Calculated properties

Calculations on Ag₃Zn₄Al₄(100) surface in P1̄ (9.4 Å thick) with HSE06 yield a vacuum work function of 4.29 eV.
Calculations on MnFe(101̄0) surface in P3̄m1 (4.2 Å thick) with r²SCAN (remark: doubtful) yield a vacuum work function of 4.78 eV.
With HSEsol, we obtain for Ti₃Co₂Au₃ in P6̄2m a computed energy band gap of 0.00 eV.
With G0W0+BSE, we obtain for KNa₃H₄S₄ in P1 a lowest direct exciton binding energy of 1.129 eV, a reflectance at 589 nm of 6.485 % and an optical constant n at 589 nm of 1.683.
With vdW-DF-cx, we obtain for BaSi(010) surface in Pnma (10.2 Å thick) (remark: doubtful: it includes the strain energy of another functional's geometry) a surface energy γ of 0.74 J m⁻².
With r2SCAN+SOC, we obtain for the neutral ruthenium vacancy in NbRu₂Cu in P4/mmm (32-site supercell) a density of states within about 0.4 eV of the Fermi energy of 0.827 states/eV per atom.
Calculations on the neutral zirconium vacancy (site 2 of 2) in ordered Zr₀.₇₅Ti₀.₂₅N in P1̄ (supercell size: 32 atoms, reference: pure elements) with r2SCAN+D3(BJ)-ATM yield a defect formation energy of 2.57 eV.
Calculations on MgCdZnS₃(101̄0) surface in P6₃mc (3.4 Å thick) with LDA yield a valence band maximum below the vacuum level of 4.88 eV.
Calculations on a sheet of 1T-TiSSe in P3m1 (3 layers) with LDA (remark: doubtful: the k-mesh, or the interpolation on it, may be too coarse) yield a density of states within about 0.2 eV of the Fermi energy of 0.272 states/eV per atom.
Calculations on iodine at the tellurium position (site 1 of 5) in Mg₂Cd₄SeTe₅ in P3m1 (substitution level 1/15) with HSE06 (remark: doubtful) yield a cell spin magnetic moment of 0.000 μ_B and a largest local magnetic moment (spin contribution) of 0.000 μ_B.
With HSE06, we obtain for SrCu₃O₄ in Cmmm (remark: doubtful) a largest local magnetic moment (spin contribution) of 0.651 μ_B.
Calculations on Sc3GeS2 in Immm with r2SCAN+SOC yield a density of states within about 0.2 eV of the Fermi energy of 0.299 states/eV per atom.